Calculated properties

With DFT (PBEsol), we obtain for Ag at the Σ5 (210)[001] symmetric tilt grain boundary in fcc Ir (1.21 solute atoms per nm²) (remark: the same calculation in r2SCAN missed its lab check) a segregation energy from its most stable site in bulk Ir (negative if bound) (most stable site) of -0.98 eV.